DLPNO-CCSD(T)/CBS//B3LYP-D4 plus ωB97M-V/SMD solvation predicts that the aqueous reaction with reactants NH₃ and Si(OH)₃(NHSiH₃) and products SiH₃(NH₂) and Si(OH)₃(NH₂) (pure water as a continuum only, non-dissociated solutes at 1 mol/L) (remark: checked against only a few measurements) has a ΔG at 25 °C of 8.5 kJ/mol.

LC-ωPBE-D3(BJ)/SMD//B3LYP-D4 gives the reaction of Hf(OH)₃(OAl(OH)₂(H₂O)) with HF in water to yield Al(OH)₃(H₂O) and HfF(OH)₃ (pure water as a continuum only, non-dissociated solutes at 1 mol/L) (remark: checked against only a few measurements; the continuum hydrates HF too weakly) a ΔG at 25 °C of -43.0 kJ/mol.

LC-ωPBE-D3(BJ)/SMD//B3LYP-D4 predicts that the aqueous reaction with reactants HF and Ga(OH)₂(SbH₂)(H₂O) and products GaF(OH)₂(H₂O) and SbH₃ (pure water as a continuum only, non-dissociated solutes at 1 mol/L) (remark: checked against only a few measurements; the continuum hydrates HF too weakly) has a ΔG at 25 °C of -42.5 kJ/mol.

DLPNO-CCSD(T)/CBS//B3LYP-D4 plus ωB97M-V/SMD solvation gives the aqueous reaction with reactants NH₂OH and Si(OH)(SiH₃)₃ and products Si(OH)(ONH₂)(SiH₃)₂ and SiH₄ (pure water as a continuum only, non-dissociated solutes at 1 mol/L) (remark: checked against only a few measurements) a ΔG at 25 °C of -87.1 kJ/mol.